Calculations on surface decomposition of MoO₂(acac)2* to MoO(acac)2* + O* on Mo(321) bearing 5.4 Si adatoms per nm² (1.67 nm² cell, acac: acetylacetonate) with rev-vdW-DF2 yield a dTS(Mo-O), breaking bond of 2.56 angstrom, a ν‡ (magnitude of the imaginary frequency, fixed slab) of 36 cm⁻¹, a net Bader charge on the adsorbate in the activated complex of -1.61 e and a ZPVE correction to the forward barrier height of -0.02 eV.